DFT results

Task: estimate the GGA-PBEsol result for ScAgS2 (P3m1).
Answer: conduction-band effective mass 0.82 mₑ

Q: What does r2SCAN meta-GGA give for Ag2CoGeSe4 (Pmn21) (spins up-up-down-down)?
A: The calculated bandgap energy is 0.46 eV.

Task: estimate the rVV10 result for C6H6IN (P21/m) (remark: doubtful).
Answer: reciprocal of the direction-averaged inverse hole effective mass 3.260 mₑ

In the lab, ZrSiO4 (phase not stated) shows a band gap of 6.5 eV.
Q: What does r2SCAN+rVV10 give for ZrSiO4 (zirconium silicate) (Pmmm)?
A: The calculated bandgap energy is 1.94 eV.

Task: estimate the HSE06+D3(BJ) result for C18H14O2Se2 (P-1).
Answer: calculated direct gap E_g,dir 1.482 eV

Task: estimate the BEEF-vdW result for MgSc2CSn (P4/mmm).
Answer: DOS within ~0.2 eV of E_F 0.154 states/eV per atom, arithmetic mean of the Voigt and Reuss shear moduli 75.92 GPa, VRH-averaged elastic modulus E 177.8 GPa, elastic stiffness constant C11 206.7 GPa, elastic stiffness constant C12 34.34 GPa and elastic stiffness constant C13 41.18 GPa

Q: What does SevenNet-l3i5+D3(BJ) (machine-learned potential) give for ZnHg3S2Te2 (P3m1) (-1.2% biaxial strain in the (0001) plane)?
A: The total energy per atom referenced to zero strain is 1.731 meV/atom and the mean biaxial stress (tension positive) is -0.808 GPa.

Q: What does r2SCAN meta-GGA give for Cd4SSe2Te (P4/mmm)?
A: The DOS within ~0.2 eV of E_F is 0.095 states/eV per atom.

Task: estimate the GGA-PBEsol result for Co8MoWNb2 (P3m1).
Answer: enthalpy of formation -0.12 eV/atom

Q: What does MS-PBEl give for Pd3Sb (Pm-3m)?
A: The DOS within ~0.2 eV of E_F is 0.741 states/eV per atom and the avg. Fermi velocity v_F is 3.849 10⁵ m/s.

Q: What does evGW@r2SCAN give for CaWSe4 (I41/a)?
A: The calculated bandgap energy is 1.71 eV.

Q: What does HSE06 hybrid DFT give for GaAl3P2Sb2 (Amm2) (-3% uniaxial strain along [001], other dimensions held)?
A: The mean NN distance is 2.449 Å, the d_min(P–first shell) is 2.401 Å and the maximum distance from P to its first-shell neighbors is 2.413 Å.

Q: What does GGA-PBEsol give for CdTa3N (Cmcm)?
A: The lowest Γ-point phonon frequency excluding acoustic modes (imaginary reported as negative) is 71.40 1/cm.

Task: estimate the rigid-ion Morse (force field) result for SrAl2O4 (P21/m).
Answer: arithmetic mean of the Voigt and Reuss shear moduli 61.12 GPa, VRH-averaged elastic modulus E 161.8 GPa, ν_H 0.323, isotropic aggregate V_P 7.293 km/s, transverse elastic wave velocity in the polycrystal 3.726 km/s and θ_D from the mean sound velocity 557.5 K

Task: estimate the r2SCAN meta-GGA result for CsSbTe2 (R3m).
Answer: volume per atom 39.9 Å³/atom

Task: estimate the rMS-RPBEl result for Ba3Nb2TiO9 (P-3m1) (at 20 GPa).
Answer: calculated bandgap energy 0.00 eV